DFT results

MgCu2GeSe4 [I-4, tetragonal] / r2SCAN / median optical transition energy E_med: 3.564 eV